| Compound | System | Theory | Remark | log k upper limit (base 10, k in s⁻¹) for total one-step unimolecular decomposition at 100 °C | log k upper limit (base 10, k in s⁻¹) for total one-step unimolecular decomposition at 200 °C | log k upper limit (base 10, k in s⁻¹) for total one-step unimolecular decomposition at 300 °C | log k upper limit (base 10, k in s⁻¹) for total one-step unimolecular decomposition at 400 °C |
|---|---|---|---|---|---|---|---|
| gaseous RuCp2 | 10 Pa in N2 diluent (100 Pa) | unimolecular rate theory on PBE0-D3(BJ) | the same calculation in ωB97M-V missed its lab check on main-group rates | -47.3 | -33.4 | -24.4 | -18.0 |